Calculated properties

[DFT-r2SCAN] Ta5Ru6Pt (space group Immm), (010) facet, 10.2 Å thick film: E_vac − E_F = 4.04 eV
[DFT-HSE06] Ga3Al2P4Sb (space group R3m), (11-20) surface, 7.9 Å film: calculated smallest direct gap = 1.869 eV
[DFT (LDA)] hexagonal GaS, Bi_S center, site fraction 1/16 (remark: doubtful: it includes the strain energy of another functional's geometry): substitution energy E_sub = 2.71 eV
[DFT (LDA)] Sb2S3 (space group P21/m), ultrathin sheet, 2 ML: calculated smallest direct gap = 1.005 eV; vs measured: bulk Sb2S3 (Pnma): smallest direct gap 1.72 eV (single crystal, optical absorption)
[WC] Ta2W3MoN6 (space group P3m1), V_N^{×} center (next to 3 Mo and 1 W), 48 atoms per supercell, pure elements as reference (remark: doubtful: it includes the strain energy of another functional's geometry): defect formation enthalpy ΔH_f = 1.88 eV
[DFT-r2SCAN] Hf3NiGe2 (space group Pnma): ΔH_f = -0.70 eV/atom
[MS-PBEl] RbAgC2 (space group P4/mmm), (110) facet, 18.9 Å thick film: ionization energy = 4.89 eV
[MACE-MPA-0 (machine-learned potential)] Pd2In3 (space group P-3m1), Ni_In center (6-fold site), site fraction 1/18: substitution energy E_sub = 1.31 eV
[PET-MAD-S 1.6 (machine-learned potential)] Ca2AlF8 (space group C2/m): lowest optical phonon frequency at Γ (imaginary shown as negative) = 102.4 cm-1
[DFT-PBEsol] WRh3 (space group P63/mmc), Ca_Rh center, site fraction 1/18: DOS near E_F (about ±0.4 eV) = 0.714 states/eV per atom
[PBEsol+U] BeZnTe2 (space group Pna21), (010) surface, 12.4 Å film: CBM depth below vacuum = 3.27 eV
[DFT (LDA)] NiSe2 (space group P-3m1), ultrathin sheet, 5 ML: DOS near E_F (about ±0.2 eV) = 0.471 states/eV per atom
[DFT-HSE06] CaTi2WO8 (space group C2/m), (100) facet, 10.5 Å thick film: ionization energy = 7.79 eV
[TM] Ti2VSi2Ge (space group Cmmm): DOS near E_F (about ±0.4 eV) = 0.651 states/eV per atom
[HISS] CaSc2Zn9 (space group C2/m): calculated bandgap energy = 0.00 eV
[PET-OMAD-S (machine-learned potential)] CuAl4 (space group R-3m): lowest optical phonon frequency at Γ (imaginary shown as negative) = 80.57 cm-1